crystal	symmetry	case	theory	remark	result
Hf₂TaC₃	P-3m1, no. 164	-	r2SCAN meta-GGA	-	K_0 277 GPa
TaNiAl	Amm2, no. 38	-	r2SCAN meta-GGA	-	K_0 191 GPa
YIn₃S₆	P2₁/m, no. 11	-	r²SCAN+rVV10, quasi-harmonic to first order	-	average linear CTE at room temperature (r2SCAN) 11.4 ppm/K; r2SCAN average linear TEC in the range 300–1000 K 12.1 ppm/K; average Grüneisen parameter at room temperature (r2SCAN) 1.41; (∂P/∂T)_V at room temperature (r2SCAN) 2.49 MPa/K
TbAs3S6	P21/m	-	r²SCAN+rVV10	4f moments left out	magnetic moment 0.0 μ_B/atom
Mg3ZnTe4	P-43m	(331) surface	r²SCAN+rVV10	-	surface formation energy 0.6 J m⁻²
Hf₃ZrN₂	C2/m, no. 12	W in dilute solid solution	r2SCAN meta-GGA	-	solution energy of W relative to its pure element 1.55 eV; tungsten solution energy E_sol at saturation 1.73 eV; volume change per W solute atom -8.4 Å³
SiS2	P63mc	-	G₀W₀@r²SCAN	-	calculated lowest direct G₀W₀ quasiparticle gap including SOC 3.11 eV; calculated G0W0+SOC direct–fundamental gap difference 0.59 eV
Ga2SbP	I-42d	(110) surface	r²SCAN+rVV10	-	surface formation energy 0.8 J m⁻²
Mn10Sn3Ge3	P-62m	-	r2SCAN meta-GGA	-	volume 16 Å³ per atom
Zn₂SnSiN₄	Pmn2₁, no. 31	neutral nitrogen vacancy	r²SCAN+rVV10	unsure	change in total supercell magnetisation on introducing a vacancy 0.00 μ_B
ScFeGa₃	Pm-3m, no. 221	-	r2SCAN meta-GGA	-	density 6.61 g/cm³; energy relative to competing phases 45 meV/atom; atomization energy per atom 3.84 eV per atom; density of states at the Fermi energy 0.40 per eV per atom
carbon monoxide (CO)	Pnma, no. 62	-	HSE06+D3	-	ΔH_f -0.3 eV per atom